Computed values

| Formula | Symmetry | Case | Theory | Remark | ²⁵Mg principal hyperfine coupling constant of smallest magnitude [MHz] | Magnesium-25 hyperfine interaction along the principal axis of second-strongest coupling [MHz] | Principal value of A(²⁵Mg) with the greatest magnitude [MHz] |
|---|---|---|---|---|---|---|---|
| MgO | Fm-3m | S on O's site, charge +3, spin 1/2, about C1 symmetry, nucleus: Mg with 5 O at 1.91 to 2.17 Å and 1 S at 2.35 Å, 2.35 Å from the atom with the most spin | hybrid DFT (HSE06) | this charge is never the stable one; the isotropic part lacks core polarization | 1.93 | 3.34 | 3.49 |